First-principles data

crystal & space group & functional & remark & mixing enthalpy with respect to P63/mmc BaO and P63/mmc SrO [meV per atom] \\
\hline
Ba$_2$SrO$_3$ (barium strontium oxide) & Cmcm & HSE06 hybrid DFT & doubtful: it includes the strain energy of another functional's geometry & 15.28 \\